Simulation summary

Task: estimate the TM result for CuNb2Sb3 (P-4m2).
Answer: DOS near EF (about ±0.2 eV) 0.589 states/eV per atom

Task: estimate the r2SCAN+D3(BJ) result for lanthanum dibromide (R3m) (-1.2% biaxial strain parallel to (0001)) (remark: doubtful: the average over energy may be far from the value at the Fermi level itself, and can even change the other way).
Answer: DOS near EF (about ±0.2 eV) 1.466 states/eV per atom